Simulation summary

When orthorhombic Ba-Pd-Sn compound BaPdSn2 in Cmcm is calculated with DFT-PBEsol, the bulk modulus is 61 GPa.